formula	space group	case	functional	remark	work function [eV]
VMo intermetallic	Fd-3m	(311)-oriented surface, 11.0 Å film	LDA	-	4.0
chromium iron antimonide CrFeSb4	P2/m	(110)-oriented surface, 8.3 Å film	HSE	-	4.7
IrPt3 intermetallic	P4/nmm	(100)-oriented surface, 4.1 Å film	HSE	-	5.0
Ta4CN	C2/m	(010)-oriented surface, 6.2 Å film	HISS	-	3.5
zirconium cobalt silicide Zr2Co3Si4	Cmce	(110)-oriented surface, 4.8 Å film	r²SCAN	-	4.5
Ti4TaRu5	P4/mmm	(101) surface, 12.0 Å film	HSE	-	3.7
zirconium nickel silicide ZrNiSi	P4/nmm	(001)-oriented surface, 19.0 Å film	LDA	-	3.3
Hf2TaSSe5	Cm	2D sheet, 1 layer	LDA	-	5.2
titanium monotelluride	P4/nmm	2D sheet, 2 layers	r²SCAN	-	3.8
BaPtZn	P-6m2	(11-20) surface, 8.8 Å film	HISS	-	2.7
Ti3VCo4 intermetallic	P4/mmm	(110)-oriented surface, 10.4 Å film	r²SCAN	doubtful	4.2
zirconium tantalum niobium nitride ZrTa2NbN4	P-6m2	(11-20)-oriented surface, 4.5 Å film	HSE	-	4.0
hafnium cobalt phosphide HfCo2P2	P-3m1	(11-20)-oriented surface, 12.7 Å film	GGA-PBEsol	-	4.5
CoNi2Au3Sn6 intermetallic	C2/m	(100)-oriented surface, 19.0 Å film	LDA	-	4.8
hafnium telluride Hf5Te4	I4/m	(110)-oriented surface, 15.0 Å film	r²SCAN	-	3.5
hafnium niobium molybdenum carbide Hf2NbMoC4	R3m	(11-20)-oriented surface, 4.8 Å film	AM05	-	3.6
Pd4Cu3In2 intermetallic	C2/m	(010)-oriented surface, 8.1 Å film	OFR2	-	4.5
scandium iron silicide ScFeSi	P4/nmm	(100)-oriented surface, 11.7 Å film	r²SCAN	doubtful	4.0
WIr5Al4	P4/mmm	(110) surface, 4.1 Å film	r2SCAN+D3(BJ)-ATM	-	5.0
Hf2ZnIn intermetallic	P4/mmm	(110)-oriented surface, 4.3 Å film	MS-PBEl	-	3.6
scandium zirconium nitride Sc3Zr2N4	R-3m	(10-11)-oriented surface, 5.5 Å film	LDA	-	3.6
ScGeTe	P4/nmm	(100)-oriented surface, 9.6 Å film	r2SCAN+SOC	-	4.5
iridium nickel silicide IrNiSi	F-43m	(110)-oriented surface, 3.8 Å film	BLYP	-	4.8
Nb2CSe2	-	C-site P in a sheet, 1 in 9	HSE	doubtful: the cells may differ in a second way, such as a distortion that only some of them made, so their differences needn't come from the stated change	5.0